First-principles data

r2SCAN meta-GGA run on rhombohedral CuPt2Co (R-3m) finished: heat of formation = -0.1 eV per atom
rVV10 run on trigonal Sn3TiS7Te (P3m1), chlorine atom occupying a sulfur lattice site (site 2 of 7), 1 out of 21 finished: energy of substitution = -0.4 eV
MS0 run on monoclinic BiAt (C2/m), lead atom occupying a bismuth lattice site (5-fold site), 1 out of 12 finished: calculated occupied-unoccupied gap = 0.000 eV
DFT (PBEsol) run on triclinic ZnZr8O9 (P1), pair in the close arrangement finished: density of states N(E) averaged over approximately E_F ± 0.4 eV = 0.270 states/eV per atom, pair association energy (negative favors association) = -0.257 eV
DFT-LDA run on rhombohedral Mn3Ta2Ge (R-3m), neutral germanium vacancy, 24-atom simulation cell finished: density of states N(E) averaged over approximately E_F ± 0.4 eV = 1.246 states/eV per atom, spin polarization ratio near the Fermi energy = 31.27 %, total spin moment per cell = 8.548 μB, maximum site-projected spin moment = 0.929 μB
BEEF-vdW run on InAg2MgF7 weberite, mercury atom occupying an indium lattice site, 1 out of 4 (remark: doubtful: it includes the strain energy of another functional's geometry) finished: energy of substitution = 5.0 eV
r2SCAN meta-GGA run on hexagonal Ir6HfSi4 (P-6m2), neutral silicon vacancy (6-fold site), 33-atom simulation cell finished: mean outward NN displacement Δr around the defect = -0.022 angstrom, largest displacement of a host atom = 0.497 angstrom
r2SCAN meta-GGA run on monoclinic Ru2CaBa3O8Cl (C2/m), pair in the close arrangement finished: density of states N(E) averaged over approximately E_F ± 0.4 eV = 0.548 states/eV per atom